Computed values

At the PBE+D3 level, GeSiC2 (P-6m2, hexagonal) (-3% uniaxial strain along [1-100]) (remark: doubtful) shows a hole mass (harmonic mean over directions) of 1.518 m_e. At the DFT-PBEsol level, B1 strontium selenide (-0.8% uniaxial strain along [110]) shows a hole mass (harmonic mean over directions) of 0.403 m_e, a shear modulus (Hill average) of 29.47 GPa, a Young's modulus (Hill average) of 72.91 GPa, an energy relative to the unstrained cell of 0.404 meV/atom and a uniaxial stress, positive in tension of -0.507 GPa.